First-principles data

## Br3 H4 N1 Sn1 (R3, No. 146)
GAM results
lowest zone-centre optic mode frequency (negative when imaginary): 38.14 cm⁻¹

## Mg3 Pd1 Si2 Y3 (P6̄2m, No. 189)
PET-OMat-S (machine-learned potential) results
C44: 60.08 GPa
isotropic Poisson ratio (VRH): 0.227
polycrystalline longitudinal elastic wave velocity vl: 5.651 km/s
transverse acoustic velocity vT in polycrystalline form: 3.358 km/s
θD from elastic constants: 398.1 K

## Al1 Ga1 Li2 O4 (I4̄, No. 82)
MACE-MPA-0 (machine-learned potential) results
ΔHf: -2.50 eV atom⁻¹

## F6 Na1 Pt1 Rb1 (P312, No. 149)
SOGGA results
lowest zone-centre optic mode frequency (negative when imaginary): 44.79 cm⁻¹